Relaxed structures from a DFT study of a Si vacancy near the interface of nitrided SiO2 on Si0.75Ge0.25(110) strained to Si

They can include metastable forms and reference structures, such as a clean host or a free molecule. Learned potentials proposed many of the starting structures, and made any amorphous part.

A periodic cell (Ge24H4N8O68Si130, charge -3, net moment 1 μB), relaxed in HSE06:
234
Lattice="10.8886 0 0 0 11.5491 0 -0.7137 -0.4219 31.6983" pbc="T T T"
Si 1.349 7.784 0.538
Si 2.521 5.652 0.693
Si 7.747 1.774 0.88
Si 7.972 5.515 0.939
Si 6.707 7.5 0.929
Si 2.818 9.548 0.902
Si 6.542 11.335 0.946
Si 1.251 11.36 1.023
Si 2.354 1.898 1.097
Si 1.069 3.864 1.114
Si 7.978 9.462 1.05
Si 6.51 3.708 1.161
Ge 10.799 7.616 2.637
Si 9.307 1.792 2.734
Si 3.774 5.736 2.748
Si 9.314 5.704 2.846
Ge 5.314 7.543 2.884
Si 3.958 9.507 2.914
Si 9.351 9.525 2.925
Si 5.225 11.438 2.893
Si 10.719 11.432 2.912
Si 3.79 1.758 2.954
Ge 5.106 3.761 3.025
Si 10.595 3.766 2.965
Si 7.947 1.822 4.704
Si 2.505 5.686 4.736
Si 1.143 3.773 4.822
Si 7.987 5.697 4.811
Si 1.134 7.576 4.751
Ge 2.518 9.509 4.828
Si 6.582 11.474 4.81
Ge 2.473 1.801 4.913
Si 6.624 3.769 4.868
Si 6.598 7.564 4.888
Ge 7.968 9.517 4.873
Si 1.09 11.426 4.881
Ge 9.278 1.807 6.719
Si 3.876 5.675 6.684
Si 9.32 5.713 6.744
Si 10.682 7.615 6.719
Si 5.285 3.789 6.796
Ge 10.704 3.778 6.797
Si 5.231 7.595 6.794
Si 3.894 9.523 6.798
Si 9.313 9.511 6.839
Si 5.279 11.425 6.787
Si 10.659 11.413 6.798
Ge 3.911 1.834 6.87
Si 6.612 -0.112 8.731
Si 7.933 1.823 8.715
Si 6.588 3.744 8.737
Ge 2.537 5.689 8.683
Ge 7.959 5.695 8.711
Si 1.135 7.622 8.671
Si 2.532 9.506 8.723
Ge 1.142 -0.092 8.756
Si 2.518 1.853 8.811
Si 1.155 3.744 8.769
Si 6.559 7.628 8.75
Si 7.963 9.517 8.764
Ge 5.218 -0.11 10.702
Si 10.641 -0.086 10.713
Si 3.842 1.842 10.741
Si 9.278 1.846 10.661
Si -0.18 3.713 10.695
Ge 5.21 3.797 10.69
Si 3.816 5.727 10.694
Ge 9.361 5.689 10.708
Si -0.149 7.647 10.666
Si 5.228 7.59 10.688
Si 3.851 9.478 10.674
Si 9.328 9.521 10.689
Si 1.198 -0.11 12.579
Si 7.869 1.891 12.572
Si 1.221 3.799 12.574
Si 1.212 7.56 12.587
Si 2.532 9.509 12.62
Si 6.604 -0.061 12.676
Si 2.514 1.826 12.684
Si 6.452 3.784 12.729
Ge 7.886 5.702 12.671
Si 6.469 7.626 12.693
Ge 7.94 9.503 12.656
Ge 2.752 5.683 12.857
Si -0.189 3.762 14.448
Ge -0.181 -0.137 14.525
Ge 9.297 1.842 14.478
Si -0.164 7.586 14.51
Si 3.989 9.516 14.496
Si 5.274 -0.09 14.63
Si 3.91 1.843 14.617
Si 4.917 3.983 14.568
Si 9.361 5.676 14.56
Si 5.047 7.405 14.553
Si 9.347 9.481 14.607
Ge 2.94 5.475 15.926
Si 6.474 3.742 16.308
Si 1.227 3.779 16.29
Ge 1.452 7.487 16.293
Si 6.629 7.71 16.299
Si 2.599 9.571 16.381
Si 1.135 -0.154 16.519
Si 2.421 1.798 16.465
Ge 7.904 1.844 16.476
Ge 7.883 5.685 16.466
Si 6.615 -0.177 16.629
Si 8.088 9.515 16.598
Si 3.963 5.64 18.088
Si 5.25 7.569 18.14
Si -0.098 3.8 18.19
Si 9.471 5.713 18.233
Si 9.384 1.902 18.348
Si 5.247 3.73 18.264
Si 0.089 7.476 18.257
Si 3.767 1.795 18.387
Si 3.819 9.384 18.376
Si -0.222 -0.059 18.468
Si 5.092 -0.101 18.499
Si 9.552 9.375 18.503
O 0.953 3.984 19.477
O 6.381 3.952 19.494
H 8.584 1.971 19.606
O 3.211 5.874 19.565
O 5.962 7.52 19.64
O 2.779 8.945 19.618
O 0.715 0.261 19.801
O 9.116 5.929 19.869
N 0.687 7.109 19.926
O 8.714 9.02 19.904
O 5.637 0.397 20.051
N 3.177 1.427 20.076
Si 1.89 8.086 20.674
Si 1.679 1.064 20.798
Si 10.328 6.353 20.881
Si 4.632 1.293 20.992
Si 1.08 3.928 21.081
Si 6.017 4.035 21.062
Si 3.473 5.703 21.144
Si 5.95 7.145 21.189
O 4.985 2.838 21.331
Si 8.589 8.454 21.408
O 0.94 2.363 21.475
N 5.216 5.556 21.46
O 2.539 4.454 21.6
O 1.142 9.231 21.573
O 7.46 7.328 21.672
N -0.183 4.902 21.781
N 2.867 7.18 21.842
O 7.344 3.59 21.911
O 9.867 7.564 21.877
O 2.006 0.128 22.075
O 5.203 8.284 22.087
O 8.326 9.764 22.316
O 4.691 0.66 22.489
O 8.266 0.921 22.489
Si 1.753 10.223 22.672
Si 3.84 8.128 22.926
Si 7.83 2.438 22.955
O 3.13 9.553 23.206
Si 10.032 4.516 23.317
Si 8.076 11.026 23.258
O 9.203 3.11 23.53
Si 5.548 0.754 23.846
O 9.003 5.657 23.837
O 6.521 2.096 23.92
O 0.743 10.396 23.901
O 6.578 11.044 23.891
O 0.475 4.477 24.265
O 4.241 7.586 24.421
O 9.102 10.862 24.495
O 6.754 6.832 24.725
O 4.469 0.664 25.073
Si 8.167 6.141 25.131
Si -0.31 10.605 25.064
Si 5.328 7.001 25.463
Si 0.917 5.174 25.636
O 0.787 6.807 25.631
O 0.06 0.38 25.934
O 4.795 5.559 25.911
O 9.043 7.272 25.885
H 7.885 5.008 26.022
O -0.222 9.292 26.021
O 2.385 4.631 26.058
Si -0.378 7.718 26.351
Si 4.175 -0.056 26.488
O 5.044 10.158 26.538
O -0.233 4.73 26.691
Si 3.819 4.713 26.837
O 5.551 7.761 26.896
O 2.657 11.034 26.896
O 4.66 3.343 27.068
Si -0.413 0.771 27.424
O 8.992 0.13 27.59
O 4.701 0.867 27.692
O -0.433 2.35 27.694
Si 5.647 9.179 27.653
O 7.176 9.643 27.902
O -0.29 7.488 27.952
Si -0.177 3.899 28.055
Si 4.843 2.329 28.318
O 3.554 5.348 28.308
Si 1.936 10.714 28.328
O 0.653 0.125 28.466
O 1.517 9.176 28.593
Si 8.225 10.659 28.582
O 1.275 4.134 28.697
O 9.622 4.51 29.08
O 4.821 9.209 29.075
O 6.197 2.288 29.198
Si 0.688 7.89 29.171
O 3.64 2.727 29.298
Si 2.305 5.208 29.342
O 9.371 9.756 29.261
O 1.721 6.695 29.445
O 2.99 11.041 29.527
O 7.447 0.01 29.668
O 8.592 2.394 30.004
Si 7.252 1.53 30.204
Si 4.013 10.001 30.264
Si 9.143 3.834 30.469
H 2.687 0.992 30.729
N -0.087 8.047 30.711
Si 9.696 9.363 30.791
Si 3.426 3.113 30.855
N 2.64 4.657 30.925
O 8.101 4.809 31.22
O 4.996 10.868 31.197
O 3.118 9.077 31.254
N 2.611 1.744 31.404
O -0.496 3.498 31.404
H 5.115 7.131 31.423
O 4.871 3.354 31.508
O 8.301 8.961 31.468
O -0.543 10.678 31.483

A periodic cell (Ge24H4N8O68Si130, charge +2), relaxed in HSE06:
234
Lattice="10.8886 0 0 0 11.5491 0 -0.7137 -0.4219 31.6983" pbc="T T T"
Si 1.369 7.783 0.542
Si 2.535 5.652 0.695
Si 7.762 1.776 0.882
Si 7.984 5.516 0.944
Si 6.72 7.496 0.925
Si 2.832 9.546 0.91
Si 6.563 11.338 0.948
Si 1.271 11.36 1.014
Si 2.373 1.896 1.081
Si 1.092 3.861 1.107
Si 7.984 9.458 1.056
Si 6.531 3.708 1.166
Ge 10.821 7.61 2.637
Si 9.333 1.786 2.724
Si 3.8 5.73 2.761
Si 9.346 5.699 2.844
Si 3.817 1.752 2.942
Ge 5.335 7.537 2.881
Si 3.989 9.502 2.917
Si 9.378 9.519 2.922
Si 5.25 11.434 2.899
Si 10.74 11.428 2.905
Ge 5.123 3.754 3.026
Si 10.618 3.758 2.96
Si 7.977 1.813 4.692
Si 2.526 5.681 4.749
Si 1.163 7.572 4.746
Si 1.175 3.763 4.808
Si 6.659 3.761 4.849
Si 8.02 5.687 4.8
Ge 2.546 9.501 4.82
Si 6.621 11.463 4.805
Ge 2.497 1.789 4.895
Si 6.636 7.554 4.87
Ge 8.001 9.506 4.865
Si 1.121 11.414 4.865
Ge 9.317 1.793 6.698
Si 3.922 5.662 6.691
Si 9.365 5.702 6.726
Si 10.723 7.604 6.717
Ge 3.953 1.819 6.836
Ge -0.151 3.764 6.774
Si 5.322 3.771 6.771
Si 5.267 7.586 6.768
Si 3.938 9.514 6.779
Si 9.353 9.495 6.827
Si 5.319 11.413 6.776
Si 10.69 11.399 6.779
Ge 1.199 -0.114 8.713
Si 7.982 1.806 8.696
Si 1.208 3.715 8.731
Si 6.638 3.724 8.697
Ge 2.569 5.669 8.689
Ge 7.991 5.681 8.677
Si 1.19 7.614 8.665
Si 6.6 7.616 8.71
Si 2.586 9.495 8.705
Si 8.002 9.502 8.747
Si 6.66 11.422 8.716
Si 2.572 1.827 8.778
Si 9.359 1.802 10.621
Si -0.14 3.697 10.636
Si -0.114 7.635 10.641
Si 5.269 7.603 10.644
Si -0.175 -0.113 10.665
Ge 5.285 -0.134 10.695
Si 3.89 1.806 10.712
Ge 5.27 3.745 10.65
Si 3.922 5.699 10.673
Ge 9.417 5.677 10.652
Si 3.883 9.48 10.67
Si 9.383 9.514 10.657
Si 7.98 1.812 12.529
Si 1.202 -0.123 12.572
Si 2.563 1.777 12.65
Si 1.208 3.692 12.552
Si 6.645 3.709 12.587
Ge 2.537 5.686 12.648
Ge 7.985 5.684 12.626
Si 1.166 7.631 12.626
Si 6.611 7.625 12.557
Si 2.561 9.518 12.618
Si 6.662 -0.109 12.685
Ge 8.061 9.493 12.65
Si -0.241 3.778 14.375
Ge -0.167 -0.16 14.523
Si 5.294 3.679 14.484
Si 5.334 7.683 14.499
Si 3.925 9.566 14.546
Si 5.33 -0.124 14.647
Si 3.93 1.769 14.581
Ge 9.269 1.78 14.551
Ge 4.02 5.673 14.626
Si 9.343 5.696 14.593
Si -0.074 7.527 14.631
Si 9.409 9.429 14.649
Si 0.881 3.332 16.29
Si 6.692 7.713 16.418
Si 1.067 -0.147 16.535
Si 2.5 1.732 16.472
Si 6.474 3.724 16.461
Ge 7.88 5.659 16.509
Ge 1.492 7.475 16.534
Si 2.587 9.616 16.483
Ge 7.876 1.816 16.568
Si 8.123 9.533 16.615
Si 6.599 -0.207 16.679
Si 3.51 6.116 16.936
O 3.675 4.81 17.971
Si 5.027 7.618 18.01
Si 4.921 3.736 18.226
Si -0.225 3.767 18.254
Si 9.459 5.748 18.256
Si 0.064 7.516 18.383
Si -0.256 -0.051 18.519
Si 3.688 1.72 18.469
Si 9.287 1.858 18.462
Si 9.521 9.402 18.544
Si 3.777 9.475 18.495
Si 5.107 -0.083 18.575
O 0.902 4.003 19.443
O 5.93 4.155 19.475
O 5.442 7.08 19.519
H 8.476 1.947 19.707
O 2.789 8.871 19.709
O 0.679 0.227 19.838
O 9.097 5.906 19.873
O 8.616 9.1 19.886
N 0.693 7.074 20.016
O 5.635 0.457 20.092
N 3.121 1.337 20.122
Si 1.835 8.101 20.78
Si 1.612 1.044 20.857
Si 10.256 6.357 20.94
Si 4.571 1.251 21.071
Si 0.962 3.936 21.053
Si 5.864 3.988 21.085
Si 5.779 7.112 21.085
O 0.88 2.384 21.445
O 4.824 2.824 21.391
O 2.486 4.48 21.433
O 7.321 7.319 21.354
Si 8.449 8.481 21.373
N 5.116 5.527 21.63
O 1.108 9.248 21.647
Si 3.448 5.678 21.705
O 7.256 3.497 21.752
N -0.231 4.912 21.798
O 9.721 7.59 21.848
O 5.121 8.33 21.927
N 2.821 7.194 21.979
O 1.891 0.165 22.163
O 8.121 9.724 22.318
O 4.644 0.598 22.53
O 8.203 0.884 22.466
Si 1.712 10.251 22.768
Si 7.762 2.406 22.901
Si 3.893 8.246 22.974
O 3.158 9.644 23.176
Si 8.017 11.008 23.285
O 9.122 3.115 23.444
Si 9.984 4.505 23.362
O 8.965 5.659 23.837
Si 5.5 0.753 23.907
O 6.448 2.118 23.857
O 0.762 10.326 24.018
O 6.545 11.062 23.961
O 0.45 4.461 24.255
O 4.333 7.673 24.398
O 9.113 10.81 24.432
O 6.756 6.817 24.729
O 4.42 0.679 25.107
Si -0.348 10.574 25.14
Si 8.149 6.108 25.177
Si 5.352 7.017 25.504
O 0.758 6.787 25.62
Si 0.896 5.153 25.656
O 4.721 5.596 25.855
O 9.026 7.212 25.942
O 0.009 0.367 25.961
O 2.373 4.607 26.03
H 7.85 4.939 26.011
O -0.298 9.259 26.074
Si -0.396 7.678 26.402
Si 4.149 -0.047 26.541
O 5.014 10.161 26.554
O -0.263 4.702 26.681
Si 3.803 4.719 26.833
O 5.563 7.77 26.917
O 2.631 11.052 26.928
O 4.682 3.372 27.058
Si -0.432 0.776 27.468
O 8.971 0.14 27.615
O 4.704 0.89 27.709
O -0.427 2.355 27.713
Si 5.643 9.198 27.678
O 7.17 9.66 27.901
O -0.263 7.433 27.987
Si -0.183 3.903 28.074
Si 4.864 2.36 28.321
O 3.541 5.373 28.286
Si 1.918 10.72 28.366
O 0.632 0.126 28.5
O 1.5 9.179 28.605
Si 8.216 10.66 28.607
O 1.273 4.174 28.691
O 9.617 4.519 29.089
O 4.822 9.217 29.095
O 6.218 2.307 29.198
Si 0.705 7.884 29.201
O 3.659 2.77 29.294
O 9.364 9.745 29.272
Si 2.316 5.224 29.353
O 1.76 6.716 29.499
O 2.983 11.041 29.555
O 7.439 0.005 29.698
O 8.613 2.389 30.023
Si 7.264 1.537 30.203
Si 4.016 10.006 30.284
Si 9.15 3.837 30.477
H 2.723 0.992 30.727
N -0.08 8.046 30.736
Si 9.701 9.361 30.8
Si 3.446 3.122 30.858
N 2.654 4.661 30.936
O 8.11 4.808 31.237
O 4.996 10.876 31.221
O 3.135 9.072 31.278
N 2.638 1.746 31.401
O -0.484 3.512 31.413
H 5.109 7.122 31.435
O 4.886 3.36 31.525
O 8.316 8.954 31.491
O -0.535 10.677 31.493

A periodic cell (Ge24H4N8O68Si130), relaxed in HSE06:
234
Lattice="10.8886 0 0 0 11.5491 0 -0.7137 -0.4219 31.6983" pbc="T T T"
Si 1.344 7.765 0.525
Si 2.509 5.632 0.694
Si 7.741 1.748 0.88
Si 6.694 7.463 0.942
Si 2.814 9.524 0.898
Si 7.958 5.484 0.954
Si 1.246 11.334 1.024
Si 6.543 11.308 0.951
Si 2.348 1.873 1.088
Si 1.065 3.838 1.114
Si 7.963 9.425 1.061
Si 6.501 3.675 1.171
Ge 10.796 7.571 2.637
Si 9.304 1.744 2.73
Si 3.771 5.69 2.763
Si 3.789 1.707 2.949
Si 9.315 5.658 2.857
Ge 5.309 7.495 2.899
Si 3.959 9.459 2.914
Si 9.348 9.475 2.934
Si 5.226 11.389 2.902
Si 10.713 11.385 2.918
Ge 5.096 3.711 3.033
Si 10.59 3.717 2.965
Si 7.947 1.756 4.7
Si 2.496 5.626 4.748
Si 1.144 3.707 4.814
Si 7.988 5.632 4.817
Si 1.131 7.517 4.753
Ge 2.518 9.444 4.824
Si 6.587 11.406 4.816
Ge 2.469 1.732 4.904
Si 6.626 3.703 4.863
Si 6.603 7.499 4.896
Ge 7.972 9.45 4.884
Si 1.09 11.357 4.881
Ge 9.286 1.721 6.706
Si 3.885 5.593 6.692
Si 9.333 5.635 6.744
Si 10.693 7.537 6.733
Si 5.284 3.7 6.784
Ge 10.707 3.693 6.782
Si 5.231 7.517 6.799
Si 3.896 9.443 6.794
Si 5.281 11.34 6.787
Si 10.663 11.328 6.8
Ge 3.91 1.745 6.857
Si 9.32 9.426 6.852
Si 7.94 1.714 8.694
Si 1.167 3.629 8.745
Si 6.608 3.642 8.704
Ge 2.527 5.586 8.683
Ge 7.961 5.603 8.698
Si 1.15 7.537 8.691
Si 6.565 7.534 8.75
Si 2.552 9.413 8.729
Si 6.617 11.335 8.728
Si 2.531 1.737 8.807
Si 7.966 9.418 8.776
Ge 1.143 11.344 8.758
Si 9.291 1.702 10.627
Si -0.21 3.588 10.628
Si 3.903 5.604 10.641
Si 3.867 1.712 10.732
Ge 5.252 3.652 10.66
Ge 9.371 5.589 10.685
Si -0.155 7.548 10.675
Si 5.243 7.506 10.699
Si 3.86 9.39 10.69
Si 9.3 9.391 10.723
Ge 5.27 11.32 10.726
Si 10.643 11.328 10.716
Si 1.125 3.589 12.532
Ge 2.463 5.558 12.544
Si 7.961 1.725 12.569
Si 6.604 3.626 12.614
Si 1.15 7.542 12.65
Si 2.541 9.434 12.635
Si 1.175 11.343 12.597
Si 2.537 1.699 12.662
Ge 7.968 5.587 12.687
Si 6.465 7.439 12.71
Si 6.665 11.336 12.708
Ge 7.985 9.322 12.758
Ge 9.314 1.778 14.53
Si 5.208 3.564 14.487
Si -0.146 3.701 14.482
Si 3.919 1.617 14.598
Si 9.409 5.612 14.61
Si 3.914 9.456 14.564
Ge -0.185 11.333 14.557
Ge 3.571 5.302 14.708
Si 0.014 7.431 14.723
Si 5.072 7.413 14.668
Si 9.444 9.339 14.71
Si 5.346 11.308 14.656
Si 1.569 3.944 16.072
Si 2.449 1.794 16.434
Si 6.486 3.719 16.408
Si 6.644 7.641 16.429
Si 1.108 -0.142 16.54
Ge 7.932 1.837 16.543
Ge 7.922 5.639 16.512
Si 2.615 9.605 16.495
Si 8.083 9.491 16.622
Si 6.638 -0.189 16.682
Ge 1.686 7.394 16.665
Si 0.169 4.029 18.032
Si 3.597 5.987 18.004
Si 9.593 2.106 18.228
Si 4.946 3.901 18.155
Si 9.548 5.814 18.226
Si 5.185 7.694 18.197
Si 3.703 1.846 18.399
Si 0.081 7.637 18.365
Si -0.24 0.031 18.493
Si 5.119 0.017 18.549
Si 3.829 9.544 18.489
Si 9.491 9.475 18.557
O 1.038 4.129 19.436
O 5.993 4.253 19.409
H 8.922 2.441 19.521
O 3.218 6 19.608
O 5.876 7.468 19.659
O 2.769 9.041 19.672
O 0.691 0.273 19.824
O 9.154 5.948 19.841
O 8.648 9.085 19.922
N 0.671 7.215 19.99
O 5.658 0.535 20.066
N 3.141 1.429 20.057
Si 1.639 1.117 20.812
Si 1.863 8.202 20.752
Si 10.306 6.424 20.917
Si 4.59 1.364 21.014
Si 5.878 4.136 21.033
Si 1.063 4.023 21.06
Si 3.427 5.815 21.21
Si 5.895 7.2 21.243
O 4.864 2.928 21.297
O 0.894 2.45 21.382
Si 8.532 8.524 21.443
O 2.509 4.543 21.603
N 5.146 5.641 21.558
O 1.108 9.355 21.61
O 7.261 3.6 21.722
O 7.422 7.372 21.652
N -0.198 4.972 21.771
N 2.828 7.286 21.896
O 9.817 7.638 21.883
O 1.956 0.239 22.119
O 5.168 8.383 22.083
O 8.257 9.831 22.326
O 8.211 0.98 22.435
O 4.644 0.718 22.487
Si 1.731 10.328 22.731
Si 7.755 2.506 22.854
Si 3.828 8.234 22.974
O 3.127 9.666 23.215
Si 9.994 4.574 23.311
Si 8.042 11.113 23.263
O 9.116 3.194 23.419
O 6.453 2.196 23.832
O 8.977 5.727 23.815
Si 5.505 0.832 23.854
O 6.551 11.14 23.901
O 0.734 10.463 23.955
O 0.423 4.49 24.261
O 4.232 7.671 24.439
O 9.09 10.948 24.472
O 6.721 6.857 24.717
O 4.441 0.718 25.082
Si 8.132 6.164 25.132
Si -0.349 10.65 25.101
Si 5.305 7.032 25.476
Si 0.88 5.185 25.64
O 0.74 6.819 25.614
O 4.739 5.593 25.885
O 9.001 7.273 25.917
O 0.032 0.407 25.977
H 7.853 4.995 25.974
O -0.289 9.307 26.011
O 2.351 4.643 26.053
Si -0.414 7.731 26.357
Si 4.158 -0.025 26.499
O 5.016 10.18 26.53
O -0.263 4.737 26.698
Si 3.789 4.733 26.83
O 5.534 7.779 26.906
O 2.64 11.074 26.917
O 4.647 3.37 27.064
Si -0.433 0.792 27.472
O 8.974 0.146 27.625
Si 5.627 9.204 27.65
O 4.709 0.89 27.695
O -0.452 2.369 27.732
O 7.156 9.665 27.891
O -0.287 7.5 27.954
Si -0.196 3.92 28.071
Si 4.839 2.357 28.315
O 3.535 5.364 28.303
Si 1.923 10.737 28.348
O 0.635 0.14 28.505
O 1.507 9.194 28.605
Si 8.2 10.664 28.595
O 1.257 4.161 28.708
O 9.606 4.526 29.103
O 4.808 9.226 29.076
O 6.188 2.313 29.208
Si 0.689 7.899 29.173
O 3.632 2.743 29.299
Si 2.298 5.222 29.348
O 9.336 9.749 29.28
O 1.724 6.712 29.474
O 2.979 11.052 29.551
O 7.413 0.006 29.685
O 8.585 2.386 30.018
Si 7.237 1.534 30.197
Si 4.001 10.001 30.269
Si 9.133 3.828 30.478
H 2.689 0.983 30.726
N -0.096 8.041 30.718
Si 9.676 9.346 30.799
Si 3.415 3.108 30.856
N 2.633 4.655 30.935
O 8.091 4.791 31.248
O 4.982 10.854 31.222
O 3.114 9.066 31.262
N 2.6 1.735 31.402
O -0.509 3.485 31.418
O 4.852 3.338 31.533
H 5.08 7.088 31.454
O 8.297 8.92 31.497
O -0.567 10.657 31.508
